DFT results

| Compound | Symmetry | System | Method | Remark | Result |
|---|---|---|---|---|---|
| amorphous phase of In-Ga-Zn-O with 1:2:1 cation stoichiometry | - | Ga atom (bonded to 4 O; 2.42 Å from the defect) at interstitial H (charge +1; as a hydroxyl; nearest metals Ga at 2.4 Å, Ga at 2.4 Å, Ga at 2.7 Å, Ga at 2.8 Å and Ga at 3.2 Å) | LAK on r2SCAN geometries | such values missed their lab check; a learned potential made the glass; includes a lasting rearrangement of the glass | quadrupole coupling C_Q of ⁷¹Ga 20.1 MHz |
| bare Mo(110) | - | C atom (in C10H24MoN3; bonded to 3 H and C; one of 6 alike) of reacted Mo(NtBu)2(NMe2)2 (split into C10H24MoN3 (on Mo) and C2H6N (on Mo)), coverage 0.65 per nm² | r2SCAN ΔSCF on r2SCAN+rVV10 geometries | its lab check passed, but had no case like this; other products may be lower | core-level C 1s binding energy (from the Fermi level, calibrated to one measured line) 284.83 eV |
| AlH(N(CH3)2)* → Al(N(CH3)2)* + H* on the Al/Co-terminated CoAl(110) surface | - | - | rev-vdW-DF2 | this method puts whole depositions too far uphill | reaction energy (each species adsorbed separately) -0.13 eV |
| amorphous phase of In-Ga-Zn-O with 2:1:3 cation stoichiometry | - | In atom (bonded to 6 O; 3.51 Å from the defect) at an O vacancy holding one H (charge +1; as H on metal; the missing O was bonded to 1 In and 2 Zn; nearest metals Zn at 2.0 Å, Zn at 2.2 Å, In at 2.5 Å, Zn at 3.0 Å and In at 3.1 Å) | r2SCAN | such values missed their lab check, which had only other elements; a learned potential made the glass | quadrupole coupling C_Q of ¹¹⁵In 210 MHz; field-gradient asymmetry η 0.60 |
| In-Zn-O in the amorphous phase (In:Zn at. ratio 1:3) | - | O atom (neighbours Zn at 2.01 Å (which has 3 O), Zn at 2.07 Å (4 O), Zn at 2.15 Å (4 O), In at 2.16 Å (5 O); 1.75 Å from the defect) at an O vacancy holding one H (charge +1; as H on metal; the missing O was bonded to 1 In and 3 Zn; nearest metals Zn at 1.7 Å, In at 2.1 Å, Zn at 2.2 Å, Zn at 2.5 Å and Zn at 3.1 Å) | HSE06 on r2SCAN geometries | such values missed their lab check; a learned potential made the glass | quadrupole coupling C_Q of ¹⁷O 3.22 MHz; field-gradient asymmetry η 0.70 |
| Si(100)-(2×1) with H-Si-Si-H surface dimers (one H per dimer atom) | - | PCl3 adsorbed, A = 1.18 nm², P = 10 Pa | transition-state theory on optB88-vdW//r2SCAN+rVV10 | not checked against measurements | log10 of the equilibrium fractional coverage by the intact molecule, ignoring reactions (250 °C) -8.5 |
| elementary step CH3C* → CH2C* + H* at the Al/Ir-terminated (110) surface of IrAl | - | - | optB88-vdW//rev-vdW-DF2 | not checked against measurements | reaction energy (each species adsorbed separately) 0.03 eV |
| N2O adsorbed on Si0.5Ge0.5(100)-(2×1), with one H on each dimer atom | - | coverage 0.82 per nm², intact | RPBE-D3//r2SCAN+rVV10 | not checked against measurements; one random arrangement of the alloy; at best metastable, as a reacted form is lower in r2SCAN+rVV10 | adsorption energy (negative if bound) -0.16 eV |
| Si2CN4 | Aea2 | B on Si's site | r2SCAN | - | distance from the B atom to its nearest neighbour, N (charge 0) 1.54 Å; displacement of the B atom from the lattice site (charge 0) 0.23 Å; distance from the B atom to its nearest neighbour, N (charge -1) 1.55 Å; displacement of the B atom from the lattice site (charge -1) 0.06 Å |
| clean TiN(100) | - | reaction Hacac → C5H7O2* + H* (by C-H scission, with the H going to the surface's N; Hacac = acetylacetone (enol)), A = 1.16 nm² per cell | r2SCAN+rVV10 | - | H-N distance at the transition state (a bond that the reaction forms) 1.33 Å; C-H distance at the transition state (a bond that the reaction breaks) 1.43 Å; lower bound on the transition state's imaginary frequency 1442 cm-1 |
| clean NiAl(110) | - | C atom (bonded to 3 H and C; one of 2 alike) of intact adsorbed SiH3(NEt2), coverage 1.08 × 10¹⁴ cm⁻² | r2SCAN on r2SCAN+rVV10 geometries | - | Bader charge of C (ground state) 0.06 e; range of the initial-state C 1s shifts over the like atoms (highest less lowest) 0.24 eV |
| second transition state in the aqueous cleavage of the Si-H bond of Si(SiH3)3-H (a cluster model of silicon) by OH⁻ with N(CH3)4⁺ | - | 3 further explicit waters, etchant at 1 mol/L, its parts already together, associative path; at this point: Si-H breaks | ωB97M-V/SMD//B3LYP-D4 | - | Si-H Wiberg bond order (bond to the leaving group) 0.15; intrinsic atomic orbital charge on the central Si 0.51 e; intrinsic atomic orbital charge on the leaving H -0.45 e |
| rutile-phase TiO2 containing 1 Dy in place of Ti and 1 F in place of O per 8 formula units | - | most stable ordering identified (Cm), optimized at zero stress, undistorted rutile axes labeled so that a ≤ b | LDA | not checked against measurements; its symmetry isn't settled; undoped rutile TiO2 comes out much too soft; includes local shifts around the defects | mean polar displacement of Ti along a 0.042 Å; mean polar displacement of Ti along b 0.042 Å; mean polar displacement of Ti along c 0.005 Å |
| CuBe | Pm-3m | r2SCAN structure | HSE06 | - | ballistic conductance per area (across the (001) plane) 1.15 ×10¹⁵ S/m²; ballistic conductance per area (across the (110) plane) 1.16 ×10¹⁵ S/m²; ballistic conductance per area (across the (111) plane) 1.23 ×10¹⁵ S/m² |
| a-InGaZnO4 (low density, 4.75 g/cc) | - | Ga atom (bonded to 4 O; 2.95 Å from the defect) at interstitial H (charge -1; as H on metal; nearest metals Zn at 1.7 Å, In at 2.2 Å, In at 2.2 Å, Ga at 2.9 Å and In at 3.3 Å) | HSE06 on r2SCAN geometries | such values missed their lab check; a learned potential made the glass; usually not the lowest form at this charge; includes a lasting rearrangement of the glass | quadrupole coupling C_Q of ⁷¹Ga 16.4 MHz |
| single Ru adatom at a close-packed step on the Ir(100) surface | - | - | transition-state theory on PBEsol with r2SCAN+rVV10's prefactor | the same calculation in r2SCAN+rVV10 missed its lab check on barriers; functionals disagree on its spin; the prefactor is assumed, and may be tenfold off | rate per path of descending the step by exchange (25 °C) 3.7e-10 s⁻¹; rate per path of descending the step by exchange (100 °C) 9.4e-06 s⁻¹; rate per path of descending the step by exchange (250 °C) 0.99 s⁻¹; rate per path of descending the step by exchange (400 °C) 600 s⁻¹ |